Calculated properties

Ta3Nb8 (C2/m), Hf substituting for Ta (site 1 of 2), 11.1% Hf by optPBE-vdW => average DOS within approximately ±0.4 eV of the Fermi level 1.413 states/eV per atom
CdZn3O4 (I-42m), (100) surface, 7.0 Å film by hybrid DFT (HSE06) => VBM depth below vacuum 7.1 eV
Al₄ScAs₃Se₃ (Pmm2) by rMS-RPBEl => heat of formation -0.7 eV/atom
AlGaMgO₄ (Cm) by BEEF-vdW => computed width of the largest electronic gap close to E_F 3.792 eV, computed occupied-unoccupied gap 3.792 eV